Calculations on ScHfGe4 (scandium hafnium germanide) in Amm2, no. 38 with r2SCAN meta-GGA yield a density of states at the Fermi energy including spin-orbit interaction of 0.26 per eV per atom.
In the lab, BaSnO3 (Pm-3m) shows a refractive index of 2.07 (single crystal, at 800 nm, melt-grown, ellipsometry). In the lab, BaSnO3 (cubic perovskite, Pm-3m) shows a refractive index of 1.92 (single crystal, at 1800 nm). With r2SCAN shifted to the HSE06 gap, we obtain for BaSnO3 in R-3m an ordinary index no at 589 nm (E ⊥ c) of 1.94 and a c-axis refractive index at 589 nm of 1.96.
With r2SCAN meta-GGA, we obtain for intermetallic Ba2CuZn3 in Fmmm, no. 69 a Ba 5p orbital occupancy per atom of 6.0, an EF-referenced center of mass of the occupied Ba 5p partial DOS of -13.97 eV, a Cu 3d orbital occupancy per atom of 9.9, an EF-referenced center of mass of the occupied Cu 3d partial DOS of -2.86 eV, a Zn 3d orbital occupancy per atom of 10 and an EF-referenced center of mass of the occupied Zn 3d partial DOS of -7.44 eV.
Calculations on intermetallic YPd2Al in P63/mmc, no. 194 with r2SCAN meta-GGA (remark: metallic, and in good metals electrons carry most of the heat) yield a Wiedemann–Franz electronic thermal conductivity at 300 K of 44 W m⁻¹ K⁻¹, a ratio of bulk modulus to shear modulus of 2.93, a speed of longitudinal sound waves of 4.74 km/s, a S-wave velocity VS of 2.30 km/s, an average acoustic velocity of 2.58 km/s, a T_Debye of 290 K and a minimum lattice thermal conductivity of 0.74 W m⁻¹ K⁻¹.
With r2SCAN meta-GGA, we obtain for intermetallic HfZnGa in Imma, no. 74 a Hf 5d partial density of states at the Fermi level per eV per Hf atom of 1.05, a Zn 3d partial density of states at the Fermi level per eV per Zn atom of 0.020, a Ga 4s partial density of states at the Fermi level per eV per Ga atom of 0.012 and a Ga 4p partial density of states at the Fermi level per eV per Ga atom of 0.18.
Calculations on intermetallic Nb6NiAl2 in P-62m, no. 189 with r2SCAN meta-GGA yield a ħω_p of 2.85 eV, a root-mean-square Fermi velocity of 2.78 ×10⁵ m/s, a ρ·λ of 18.1 ×10⁻¹⁶ Ω m², a lowest free-carrier plasma energy of 2.02 eV, a maximum Drude plasma frequency of 4.02 eV and a product of resistivity and electron mean free path along the most favourable axis of 9.94 ×10⁻¹⁶ Ω m².
Calculations on LiTl2SrBr5 (lithium thallium strontium bromide) in Cmc21, no. 36 with r2SCAN+rVV10 yield an electric field gradient Vzz at Li of 0.087 ×10²¹ V/m², a lithium electric field gradient (EFG) asymmetry parameter of 0.11, a magnitude of the Li quadrupole coupling constant of 0.084 MHz, a maximum lithium nuclear quadrupole resonance (NQR) frequency of 0.042 MHz, an electric field gradient Vzz at Sr of 2.35 ×10²¹ V/m² and a strontium electric field gradient (EFG) asymmetry parameter of 0.22.
With r2SCAN meta-GGA, we obtain for intermetallic Au4Ga2Sn5 in C2/m, no. 12 a lightness (L*) of 92, a CIE 1976 a* coordinate of 1, a b* value of 1 and a C* of 1.
With r2SCAN meta-GGA, we obtain for intermetallic Ni24Pt5 in I-43m, no. 217 a net magnetization of 0.7 μ_B/atom.
With r2SCAN+rVV10, we obtain for Rb2Sc2TiS6 (rubidium scandium titanium sulfide) in C2/m, no. 12 a Rb 4p orbital occupancy per atom of 6.0, a normalized first moment of the occupied Rb 4p projected density of states about the VBM of -10.72 eV, a Sc 3d orbital occupancy per atom of 1.6, a Ti 3d orbital occupancy per atom of 2.5, a S 3p orbital occupancy per atom of 4.9 and a normalized first moment of the occupied S 3p projected density of states about the VBM of -2.18 eV.
Calculations on AuScO3 (gold scandium oxide) in Cmmm, no. 65 with r2SCAN meta-GGA yield a second-order elastic constant C44 of 37.1 GPa, a second-order elastic constant C55 of 23.7 GPa and a second-order elastic constant C66 of 117 GPa.
With r2SCAN meta-GGA, we obtain for Ta2Ru5CuB2 (tantalum ruthenium copper boride) in P4/mbm, no. 127 a mean atomic volume of 13 Å3/atom.
Calculations on MgSi16O32 in P2/m, no. 10 with r2SCAN shifted to the HSE06 gap yield a refractive index at 589 nm in a direction 30° from the a axis of 1.55, a real part of the refractive index for E ∥ b at 589 nm of 1.55 and a RI at 589 nm (30° from the c axis) of 1.57.
With HSE06 hybrid DFT, we obtain for K2NHS2O6 in C2/c a calculated Eg of 7.2 eV.
Calculations on UO8H7P3 in P212121, no. 19 with r2SCAN shifted to the HSE06 gap yield a refractive index along the a axis at 589 nm of 1.66, a real part of the refractive index for E ∥ b at 589 nm of 1.72 and a c-axis refractive index at 589 nm of 1.68.
With HSE06 hybrid DFT, we obtain for GdKP4O12 in P21, no. 4 a calculated Eg of 7.4 eV.
Calculations on Mg10ZnIn6 in P-31m with r2SCAN meta-GGA yield an interband contribution to ε2 at 0.5 eV of 170, an interband contribution to ε2 at 0.75 eV of 72, an interband contribution to ε2 at 1 eV of 54, an interband contribution to ε2 at 1.25 eV of 41, an interband contribution to ε2 at 1.5 eV of 34 and an interband contribution to ε2 at 2 eV of 17.
With r2SCAN+rVV10, we obtain for C4H2CdN2O2 in C2/c, no. 15 an average Bader charge of Cd of 1.35 e, an average Bader charge of C of 0.65 e, an average Bader charge of O of -1.27 e, an average Bader charge of N of -0.80 e and an average Bader charge of H of 0.10 e.
Calculations on Y5BSe4 in I4/m, no. 87 with r2SCAN meta-GGA yield a ΔEf of -1.8 eV per atom.
Calculations on SrCaAsBr in R3m with r2SCAN+rVV10 yield an electron effective mass m* of 0.45 mₑ.
With r2SCAN+U shifted to the HSE06 gap, we obtain for CaNi2V2O18P4 in Pmc21, no. 26 a refractive index along the a axis at 589 nm of 1.97, a real part of the refractive index for E ∥ b at 589 nm of 2.04 and a c-axis refractive index at 589 nm of 2.25.
With r2SCAN+rVV10, we obtain for Bi2CdF12 (bismuth cadmium fluoride) in P-1, no. 2 an effective mass of electrons (8° from the normal to the a–c plane) of 0.81 mₑ, a me* at 16° from c of 0.82 mₑ and an electron effective mass at 15° from the a axis of 0.86 mₑ.
Calculations on CsKAgI3 (cesium potassium silver iodide) in P21/m, no. 11 with r2SCAN+rVV10 yield an average Bader charge of Cs of 0.82 e, an average Bader charge of K of 0.82 e, an average Bader charge of Ag of 0.31 e and an average Bader charge of I of -0.65 e.
Calculations on Nb2WZn in P4/mmm with r2SCAN meta-GGA yield a reflectivity (450 nm) of 56 %, a reflectivity (550 nm) of 56 %, a reflectivity (633 nm) of 60 % and a reflectivity (650 nm) of 59 %.
With r2SCAN meta-GGA, we obtain for antimony chloride oxide (SbOCl) in P21/c, no. 14 a second-order elastic constant C11 of 43.4 GPa, a second-order elastic constant C12 of 7.9 GPa, a second-order elastic constant C13 of 7.0 GPa, a second-order elastic constant C22 of 19.7 GPa, a second-order elastic constant C23 of 13.9 GPa and a second-order elastic constant C33 of 32.8 GPa.
With r2SCAN meta-GGA, we obtain for intermetallic Pd2HfGa in P63/mmc, no. 194 an electric field gradient Vzz at Pd of -5.42 ×10²¹ V/m², a palladium electric field gradient (EFG) asymmetry parameter of 0.00, a magnitude of the Pd quadrupole coupling constant of 86.5 MHz, a maximum palladium nuclear quadrupole resonance (NQR) frequency of 25.9 MHz, an electric field gradient Vzz at Hf of -15.0 ×10²¹ V/m² and a hafnium electric field gradient (EFG) asymmetry parameter of 0.00.
Calculations on RaAgAmSe3 (radium silver americium selenide) in Cmcm, no. 63 with r2SCAN+rVV10 yield an Am atomic magnetic moment μ(Am) of 6.03 Bohr magnetons.
With r2SCAN meta-GGA, we obtain for Cs4Mg3CdF12 in R-3m an incompressibility of 53 GPa.
Calculations on intermetallic La8ScMg2 in C2/m, no. 12 with r2SCAN meta-GGA yield a La 5d orbital occupancy per atom of 2.5, an EF-referenced center of mass of the occupied La 5d partial DOS of -0.89 eV, a La 4f orbital occupancy per atom of 0.1, an EF-referenced center of mass of the occupied La 4f partial DOS of -0.55 eV, a Sc 3d orbital occupancy per atom of 1.5 and an EF-referenced center of mass of the occupied Sc 3d partial DOS of -0.68 eV.
With r2SCAN meta-GGA, we obtain for intermetallic TiTa5Mo6 in Immm, no. 71 a lightness (L*) of 76, a CIE 1976 a* coordinate of 2, a b* value of 0.00 and a C* of 2.
Calculations on Nb4CS5 in C2/m, no. 12 with r2SCAN meta-GGA yield an interband contribution to ε2 at 3 eV of 11 and an interband contribution to ε2 at 5 eV of 11.
Calculations on Rb4KF5 in I4/m with r2SCAN meta-GGA yield a magnitude of the K quadrupole coupling constant of 1.43 MHz and a maximum potassium nuclear quadrupole resonance (NQR) frequency of 0.717 MHz.